Relaxed structures from a DFT study of interstitial B at the Lomer edge dislocation in C (Fd-3m)

They can include metastable forms and reference structures, such as a clean host or a free molecule. Learned potentials proposed many of the starting structures, and made any amorphous part.

The defect in the dipole's cell (BC560, charge -1, net moment 2 μB), relaxed in r2SCAN:
561
Lattice="12.608 -12.6352 -1.2587 12.6073 12.6352 1.2585 0 0 10.0687" pbc="T T T"
C 12.612 -11.273 0
C 13.984 -10.378 0
C 11.471 -10.338 0
C 12.91 -7.665 -0.001
C 15.45 -7.682 -0.001
C 7.975 -7.574 -0.001
C 10.434 -7.638 -0.001
C 11.685 -6.761 -0.001
C 14.193 -6.766 -0.001
C 16.759 -6.773 -0.001
C 6.723 -6.738 0
C 9.222 -6.746 -0.001
C 5.485 -4.232 0
C 7.963 -4.234 0
C 10.395 -4.134 0
C 12.86 -4.067 0
C 15.414 -4.018 -0.002
C 18.062 -3.963 -0.002
C 20.695 -4.026 0.028
C 6.724 -3.435 -0.001
C 4.316 -3.305 0
C 9.131 -3.306 0
C 11.549 -3.189 0
C 14.048 -3.137 -0.001
C 16.638 -3.051 -0.007
C 19.441 -3.092 0.048
C 22.07 -3.105 0.005
C 5.924 -0.848 -0.001
C 7.519 -0.849 -0.001
C 0.994 -0.471 0
C 3.502 -0.544 0
C 9.937 -0.544 0
C 12.436 -0.463 0.001
C 14.938 -0.392 0.007
C 23.684 -0.426 0
C 21.103 -0.328 -0.007
C 17.396 -0.183 0.034
C 19.411 -2.116 1.248
C 17.679 -1.136 1.243
C 12.471 -12.161 1.258
C 14.068 -9.483 1.258
C 11.561 -9.445 1.258
C 12.869 -8.562 1.258
C 15.416 -8.596 1.258
C 10.397 -8.509 1.257
C 6.724 -5.903 1.258
C 9.223 -5.898 1.258
C 11.685 -5.877 1.258
C 14.192 -5.857 1.257
C 19.345 -5.852 1.26
C 16.76 -5.845 1.258
C 5.472 -5.068 1.258
C 7.976 -5.069 1.258
C 10.433 -5.005 1.258
C 12.905 -4.965 1.258
C 15.448 -4.936 1.256
C 18.043 -4.897 1.255
C 6.722 -2.626 1.258
C 4.38 -2.438 1.258
C 9.064 -2.439 1.258
C 11.457 -2.296 1.259
C 13.958 -2.244 1.259
C 16.554 -2.163 1.256
C 22.111 -2.195 1.259
C 5.638 -1.675 1.258
C 7.806 -1.676 1.258
C 3.32 -1.433 1.258
C 10.122 -1.433 1.258
C 12.586 -1.354 1.259
C 15.104 -1.29 1.26
C 23.539 -1.313 1.26
C 20.912 -1.208 1.253
C 5.17 1.191 1.258
C 8.271 1.19 1.258
C 2.538 1.313 1.258
C 10.899 1.314 1.259
C 13.423 1.376 1.262
C 22.744 1.43 1.258
C 15.871 1.478 1.273
C 18.224 1.688 1.26
C 20.404 1.655 1.252
C 6.722 2.075 1.258
C 3.978 2.188 1.258
C 9.465 2.185 1.258
C 12.061 2.26 1.26
C 14.556 2.324 1.268
C 21.67 2.425 1.255
C 16.963 2.455 1.264
C 19.324 2.619 1.256
C 5.432 4.909 1.258
C 8.023 4.902 1.259
C 10.61 4.943 1.259
C 13.141 4.974 1.259
C 15.613 5.01 1.259
C 18.076 5.066 1.258
C 6.731 5.846 1.259
C 9.313 5.843 1.26
C 11.868 5.864 1.259
C 14.367 5.881 1.259
C 16.83 5.896 1.258
C 15.661 8.503 1.258
C 10.673 8.591 1.264
C 13.203 8.563 1.26
C 14.507 9.445 1.259
C 12.016 9.484 1.26
C 12.61 -11.274 2.516
C 13.983 -10.378 2.516
C 11.47 -10.338 2.516
C 12.91 -7.665 2.516
C 15.449 -7.683 2.517
C 7.975 -7.574 2.517
C 10.434 -7.638 2.517
C 11.685 -6.761 2.516
C 14.192 -6.767 2.516
C 16.756 -6.775 2.516
C 6.724 -6.738 2.517
C 9.222 -6.746 2.517
C 5.484 -4.232 2.517
C 7.963 -4.233 2.517
C 10.396 -4.134 2.517
C 12.862 -4.068 2.517
C 15.412 -4.024 2.515
C 18.027 -3.96 2.512
C 20.668 -3.986 2.521
C 6.723 -3.434 2.517
C 4.314 -3.304 2.517
C 9.133 -3.306 2.517
C 11.552 -3.19 2.517
C 14.056 -3.142 2.516
C 16.644 -3.074 2.514
C 22.033 -3.097 2.518
C 19.351 -2.994 2.52
C 5.923 -0.848 2.517
C 7.52 -0.849 2.517
C 0.988 -0.471 2.517
C 3.5 -0.544 2.517
C 9.941 -0.545 2.517
C 12.448 -0.466 2.517
C 14.973 -0.409 2.519
C 23.67 -0.427 2.517
C 17.574 -0.297 2.515
C 21.059 -0.324 2.513
C 5.002 0.313 2.517
C 8.44 0.312 2.517
C 2.397 0.428 2.517
C 11.042 0.429 2.517
C 13.568 0.485 2.518
C 22.562 0.542 2.516
C 16.067 0.573 2.522
C 18.511 0.85 2.514
C 20.121 0.833 2.513
C 6.723 3 2.517
C 4.045 3.093 2.517
C 9.4 3.089 2.517
C 11.98 3.155 2.518
C 14.475 3.209 2.521
C 16.908 3.315 2.519
C 21.738 3.294 2.515
C 19.327 3.428 2.516
C 5.412 3.975 2.517
C 8.037 3.97 2.517
C 10.641 4.032 2.518
C 13.178 4.081 2.519
C 15.645 4.142 2.519
C 18.087 4.231 2.517
C 20.569 4.225 2.516
C 16.832 6.742 2.517
C 9.32 6.763 2.527
C 11.873 6.77 2.519
C 14.371 6.762 2.518
C 15.622 7.633 2.517
C 8.059 7.698 2.529
C 10.627 7.68 2.521
C 13.155 7.668 2.518
C 14.594 10.339 2.517
C 12.092 10.381 2.518
C 13.458 11.276 2.517
C 12.471 -12.161 3.775
C 14.068 -9.483 3.775
C 11.561 -9.446 3.775
C 12.868 -8.563 3.775
C 15.415 -8.597 3.775
C 10.397 -8.509 3.776
C 6.724 -5.902 3.775
C 9.223 -5.898 3.775
C 11.685 -5.877 3.775
C 14.191 -5.858 3.775
C 16.757 -5.844 3.775
C 19.338 -5.845 3.775
C 5.472 -5.068 3.775
C 7.976 -5.069 3.775
C 10.434 -5.005 3.775
C 12.906 -4.966 3.775
C 15.446 -4.938 3.775
C 18.041 -4.893 3.775
C 6.723 -2.626 3.775
C 4.379 -2.438 3.775
C 9.065 -2.439 3.775
C 11.461 -2.296 3.775
C 13.968 -2.247 3.775
C 16.574 -2.175 3.775
C 22.093 -2.191 3.775
C 19.354 -2.078 3.775
C 5.638 -1.675 3.775
C 7.807 -1.676 3.775
C 3.319 -1.433 3.775
C 10.124 -1.433 3.775
C 12.593 -1.355 3.775
C 15.122 -1.296 3.775
C 23.53 -1.311 3.775
C 17.751 -1.174 3.775
C 20.894 -1.197 3.775
C 5.17 1.191 3.775
C 8.272 1.189 3.775
C 2.537 1.313 3.775
C 10.901 1.313 3.775
C 13.429 1.372 3.775
C 22.74 1.429 3.775
C 15.897 1.453 3.775
C 18.232 1.676 3.775
C 20.408 1.661 3.775
C 6.721 2.075 3.775
C 3.978 2.188 3.775
C 9.465 2.184 3.775
C 12.063 2.259 3.775
C 14.565 2.315 3.775
C 16.972 2.446 3.775
C 21.671 2.428 3.775
C 19.325 2.618 3.775
C 5.431 4.909 3.776
C 8.022 4.902 3.777
C 10.611 4.942 3.778
C 13.14 4.975 3.776
C 15.614 5.01 3.775
C 18.077 5.067 3.775
C 6.728 5.848 3.776
C 9.314 5.842 3.779
C 11.868 5.864 3.776
C 14.367 5.881 3.775
C 16.83 5.896 3.775
C 15.659 8.503 3.775
C 10.657 8.596 3.777
C 13.196 8.565 3.776
C 14.502 9.446 3.775
C 12.002 9.485 3.776
C 12.612 -11.273 5.033
C 13.984 -10.378 5.033
C 11.471 -10.338 5.032
C 12.91 -7.666 5.034
C 15.449 -7.683 5.034
C 7.975 -7.574 5.034
C 10.434 -7.638 5.034
C 11.685 -6.761 5.034
C 14.192 -6.767 5.034
C 16.756 -6.775 5.034
C 6.723 -6.738 5.034
C 9.222 -6.746 5.034
C 5.484 -4.232 5.034
C 7.963 -4.233 5.034
C 10.396 -4.134 5.033
C 12.862 -4.068 5.033
C 15.412 -4.024 5.034
C 18.027 -3.96 5.038
C 20.668 -3.986 5.029
C 6.723 -3.435 5.034
C 4.314 -3.305 5.034
C 9.133 -3.306 5.034
C 11.552 -3.19 5.033
C 14.056 -3.142 5.034
C 16.644 -3.074 5.036
C 22.033 -3.097 5.032
C 19.351 -2.994 5.03
C 5.923 -0.848 5.034
C 7.52 -0.849 5.034
C 0.988 -0.471 5.033
C 3.5 -0.544 5.034
C 9.941 -0.545 5.033
C 12.448 -0.466 5.033
C 14.973 -0.409 5.031
C 23.67 -0.427 5.033
C 17.574 -0.297 5.035
C 21.059 -0.324 5.036
C 5.002 0.313 5.034
C 8.44 0.312 5.033
C 2.397 0.428 5.033
C 11.042 0.428 5.033
C 13.568 0.485 5.032
C 22.562 0.542 5.033
C 16.067 0.573 5.027
C 18.511 0.85 5.036
C 20.121 0.833 5.037
C 6.723 2.999 5.034
C 4.044 3.093 5.034
C 9.401 3.088 5.034
C 11.98 3.153 5.033
C 14.476 3.209 5.03
C 16.908 3.314 5.031
C 21.738 3.294 5.035
C 19.328 3.428 5.034
C 5.411 3.975 5.034
C 8.037 3.969 5.034
C 10.643 4.03 5.033
C 13.179 4.08 5.031
C 15.645 4.142 5.031
C 18.087 4.231 5.033
C 20.569 4.225 5.034
C 16.832 6.742 5.033
C 9.313 6.773 5.034
C 11.87 6.771 5.034
C 14.369 6.762 5.033
C 15.621 7.634 5.033
C 8.036 7.723 5.034
C 10.62 7.684 5.034
C 13.152 7.669 5.034
C 14.591 10.339 5.034
C 12.084 10.381 5.034
C 13.455 11.276 5.034
C 12.475 -12.162 6.291
C 14.068 -9.483 6.292
C 11.56 -9.446 6.292
C 12.868 -8.563 6.292
C 15.416 -8.596 6.292
C 10.396 -8.51 6.293
C 6.724 -5.903 6.292
C 9.222 -5.898 6.292
C 11.685 -5.877 6.292
C 14.192 -5.857 6.293
C 19.345 -5.852 6.29
C 16.76 -5.845 6.292
C 5.472 -5.068 6.292
C 7.976 -5.07 6.292
C 10.433 -5.005 6.292
C 12.905 -4.965 6.292
C 15.448 -4.936 6.294
C 18.043 -4.897 6.295
C 6.722 -2.626 6.292
C 4.38 -2.438 6.292
C 9.064 -2.44 6.292
C 11.457 -2.296 6.291
C 13.958 -2.244 6.291
C 16.554 -2.163 6.294
C 22.111 -2.195 6.291
C 19.412 -2.116 6.302
C 5.638 -1.676 6.292
C 7.806 -1.676 6.292
C 3.32 -1.433 6.292
C 10.122 -1.433 6.292
C 12.587 -1.354 6.291
C 15.104 -1.29 6.29
C 23.539 -1.313 6.29
C 20.912 -1.208 6.296
C 17.679 -1.136 6.307
C 5.17 1.191 6.292
C 8.271 1.189 6.292
C 2.538 1.313 6.292
C 10.899 1.314 6.291
C 13.423 1.376 6.289
C 22.744 1.43 6.292
C 15.871 1.478 6.277
C 18.224 1.687 6.29
C 20.404 1.655 6.298
C 6.721 2.075 6.292
C 3.978 2.188 6.292
C 9.465 2.184 6.292
C 12.062 2.259 6.291
C 14.557 2.324 6.282
C 21.67 2.425 6.295
C 16.963 2.455 6.286
C 19.324 2.619 6.294
C 5.431 4.909 6.292
C 8.022 4.902 6.291
C 10.611 4.941 6.289
C 13.142 4.974 6.29
C 15.613 5.01 6.29
C 18.076 5.066 6.292
C 6.728 5.848 6.291
C 9.315 5.841 6.288
C 11.868 5.863 6.29
C 14.367 5.88 6.291
C 16.83 5.895 6.291
C 15.659 8.503 6.292
C 10.657 8.596 6.29
C 13.196 8.565 6.291
C 14.502 9.445 6.292
C 12.002 9.485 6.291
C 20.695 -4.026 7.522
C 19.441 -3.092 7.502
C 22.07 -3.105 7.545
C 12.436 -0.463 7.549
C 14.938 -0.392 7.543
C 23.684 -0.426 7.549
C 17.396 -0.183 7.516
C 13.557 0.487 7.548
C 22.568 0.541 7.545
C 16.02 0.613 7.519
C 18.466 0.865 7.549
C 11.979 3.154 7.55
C 14.475 3.209 7.548
C 16.904 3.317 7.549
C 10.641 4.032 7.55
C 13.178 4.08 7.549
C 15.643 4.143 7.549
C 9.321 6.762 7.54
C 11.873 6.769 7.548
C 14.371 6.761 7.55
C 8.059 7.698 7.538
C 10.628 7.68 7.546
C 13.155 7.667 7.549
C 12.092 10.381 7.549
C 13.458 11.276 7.55
C 12.611 -11.274 7.551
C 13.983 -10.379 7.551
C 11.47 -10.34 7.551
C 12.91 -7.666 7.551
C 15.45 -7.682 7.551
C 7.974 -7.574 7.551
C 10.434 -7.638 7.551
C 11.685 -6.761 7.551
C 14.193 -6.766 7.551
C 16.759 -6.773 7.551
C 6.723 -6.738 7.551
C 9.222 -6.746 7.551
C 5.485 -4.232 7.551
C 7.963 -4.234 7.551
C 10.395 -4.134 7.55
C 12.86 -4.067 7.55
C 15.414 -4.018 7.552
C 18.062 -3.963 7.552
C 6.723 -3.435 7.551
C 4.316 -3.305 7.551
C 9.131 -3.306 7.551
C 11.549 -3.189 7.55
C 14.048 -3.137 7.551
C 16.638 -3.051 7.557
C 5.924 -0.848 7.551
C 7.519 -0.849 7.551
C 0.994 -0.471 7.55
C 3.502 -0.544 7.551
C 9.937 -0.544 7.55
C 21.103 -0.328 7.556
C 5.002 0.312 7.551
C 8.439 0.312 7.551
C 2.398 0.427 7.551
C 11.038 0.429 7.55
C 20.116 0.812 7.557
C 6.723 3 7.551
C 4.045 3.093 7.551
C 9.4 3.089 7.55
C 21.736 3.293 7.552
C 19.325 3.429 7.551
C 5.412 3.975 7.551
C 8.037 3.97 7.55
C 18.085 4.232 7.55
C 20.568 4.224 7.551
C 16.832 6.741 7.55
C 15.622 7.633 7.55
C 14.594 10.339 7.55
C 12.475 -12.162 8.811
C 14.068 -9.483 8.809
C 11.56 -9.446 8.809
C 12.868 -8.563 8.809
C 15.416 -8.596 8.809
C 10.396 -8.51 8.809
C 6.724 -5.903 8.809
C 9.222 -5.898 8.809
C 11.685 -5.877 8.809
C 14.193 -5.856 8.809
C 19.348 -5.852 8.809
C 16.764 -5.841 8.809
C 5.472 -5.068 8.809
C 7.976 -5.069 8.809
C 10.433 -5.005 8.809
C 12.906 -4.965 8.809
C 15.451 -4.933 8.809
C 18.057 -4.894 8.809
C 6.722 -2.626 8.809
C 4.382 -2.439 8.809
C 9.062 -2.44 8.809
C 11.449 -2.295 8.809
C 13.93 -2.237 8.809
B 19.737 -2.223 8.809
C 22.21 -2.187 8.809
C 16.462 -2.129 8.809
C 5.639 -1.676 8.809
C 7.805 -1.676 8.809
C 3.324 -1.433 8.809
C 10.118 -1.433 8.809
C 12.575 -1.353 8.809
C 15.065 -1.289 8.809
C 23.578 -1.323 8.809
C 18.759 -1.217 8.809
C 21.072 -1.228 8.809
C 17.419 -0.973 8.809
C 5.171 1.191 8.809
C 8.271 1.19 8.809
C 2.538 1.312 8.809
C 10.898 1.315 8.809
C 13.42 1.377 8.809
C 22.74 1.427 8.809
C 15.869 1.48 8.809
C 20.395 1.65 8.809
C 18.216 1.691 8.809
C 6.722 2.075 8.809
C 3.978 2.188 8.809
C 9.465 2.185 8.809
C 12.06 2.26 8.809
C 14.556 2.322 8.809
C 21.666 2.421 8.809
C 16.959 2.457 8.809
C 19.32 2.619 8.809
C 5.432 4.909 8.809
C 8.023 4.902 8.809
C 10.611 4.943 8.808
C 13.141 4.974 8.809
C 15.613 5.01 8.809
C 18.076 5.066 8.809
C 6.731 5.846 8.809
C 9.313 5.843 8.807
C 11.868 5.864 8.809
C 14.367 5.881 8.809
C 16.829 5.896 8.809
C 15.661 8.503 8.809
C 10.673 8.591 8.804
C 13.203 8.563 8.808
C 14.507 9.445 8.809
C 12.016 9.483 8.808
C 5.002 0.313 10.068
C 8.439 0.312 10.068
C 2.398 0.427 10.068
C 11.038 0.429 10.069
C 13.557 0.487 10.071
C 22.568 0.541 10.074
C 16.02 0.613 10.1
C 20.116 0.812 10.062
C 18.466 0.865 10.069
C 6.723 3 10.068
C 4.045 3.093 10.068
C 9.4 3.089 10.068
C 11.979 3.155 10.069
C 14.475 3.209 10.071
C 16.904 3.317 10.07
C 21.736 3.293 10.067
C 19.325 3.429 10.067
C 5.413 3.975 10.068
C 8.037 3.97 10.068
C 10.641 4.033 10.068
C 13.178 4.08 10.069
C 15.643 4.144 10.07
C 18.085 4.232 10.068
C 20.568 4.224 10.068
C 16.832 6.741 10.068
C 9.318 6.768 10.068
C 11.873 6.77 10.068
C 14.371 6.762 10.068
C 15.623 7.633 10.068
C 8.053 7.702 10.068
C 10.628 7.682 10.068
C 13.156 7.668 10.068
C 14.602 10.339 10.068
C 12.121 10.382 10.068
C 13.47 11.274 10.068
